Simulation summary

compound, theory, shortest Rh(adsorbate)–Rh(surface) bond length [Å], "d_min(Cl–Rh), adsorbate Cl to surface Rh [Å]", "d_min(P–Rh), adsorbate P to surface Rh [Å]", d(Rh–Cl) in the adsorbate [Å], longest Rh-P bond length in the adsorbate [Å], longest F-P bond length in the adsorbate [Å]
Rh(111) with adsorbed RhCl(PF3)2, rev-vdW-DF2, 2.53, 2.37, 2.22, 2.41, 2.43, 1.65